Simulation summary

formula  symmetry  method  remark  magnetic moment [μB per atom]
Y$_{2}$AgAl$_{3}$  No. 8  r2SCAN  -  0.09
2H-LiNbS2  P63/mmc  r2SCAN+rVV10  -  0.00
ordered Hf$_{0.5}$Ti$_{0.5}$N  No. 194  r2SCAN  -  0.00
KPrTe$_{2}$  No. 166  r2SCAN  4f moments left out  0.00
Sm$_{3}$Cu$_{4}$Ge$_{4}$  No. 71  r2SCAN  4f moments left out  0.00
Sr$_{3}$(BO$_{3}$)As  No. 194  r2SCAN  -  0.00
Bi(TeO$_{3}$)I  No. 14  r2SCAN+rVV10  -  0.00
β-chromium(III) phosphate  -  r2SCAN+U  -  0.00